First-principles data

* TiAl(101) [P4/mmm] deposited on Ca₃PN(100) [Pm3̄m], fit 4: r²SCAN+rVV10 with HSE06 band edges (remark: this method failed a lab check: a barrier's change between two metals on one substrate) electron barrier height 0.603 eV, hole barrier height 1.02 eV
* amorphous Ta₀.₆Si₀.₄O₂.₃–4H-SiC interface: r²SCAN with hybrid band edges (remark: a learned potential made the glass; this method failed a lab check: barrier for electrons) conduction-band offset (Ta₀.₆Si₀.₄O₂.₃ minus 4H-SiC) 0.847 eV